Calculated properties

H-terminated Si(111) (one H per surface Si atom), band of the N-C stretch of CH3 bonded to N (mixed with the C-C stretch of CH3 bonded to C; 3 modes per cell) at the reacting site after the step Si-H* + Hf(NEtMe)4 → Si-Hf(NEtMe)3* + HNEtMe, 1.2 nm² per periodic cell | r2SCAN+rVV10 (remark: the product may have lower forms) | intensity-weighted band center in the harmonic approximation 985 1/cm | harmonic freq. (deuterated, H → D) 833 1/cm
(101) surface of α-cristobalite SiO2 with 4.9 Q³ silanols/nm², band of the rock of CH3 bonded to N (mixed with the antisymmetric deformation of CH3 bonded to N; N-C stretch of CH3 bonded to N; the highest in wavenumber of 3 such; one mode per cell) at the reacting site after the step O-Hf(C5H5)(NMe2)2* → O-HfH(C5H5)(NMe2)* + MeN=CH2 (earlier: HfCp(NMe2)3 binds at O-H and loses NMe2 as HNMe2), 1.6 nm² per periodic cell | r2SCAN+rVV10 (remark: such values missed their lab check in r2SCAN+rVV10; the product may have lower forms) | harmonic vibrational wavenumber ν̃ 1286 1/cm